First-principles data

## CuNa2Sb [Cmcm]
r2SCAN results
volume per atom: 24.4 Å3/atom

## Li2PtH2 [Immm]
r2SCAN results
H-s PDOS at EF: 0.004 per eV per atom of any kind